DFT results

[PBEsol (partly with r²SCAN force constants) + T-matrix and Boltzmann transport] zinc-blende GaSb [F4̄3m], hydrogen-on-antimony substitution, BTE-RTA, T = 300 K, n_def = 1 × 10^20 cm^-3, charge q = -2, H relaxed into a vacancy–H_i-like complex, phonon–electron scattering omitted (remark: the same calculation in r2SCAN missed its lab check on dopants that give free carriers; the defect's scattering is probably a little low; from a small supercell, whose images affect the defect strongly; the host's gap nearly or wholly closes in this functional; rough, as an atom is too loosely held to be harmonic): frequency below which phonons carry 50% of the heat = 1.0 THz, MFP at the 50% point of the phonon thermal conductivity accumulation function = 26 nm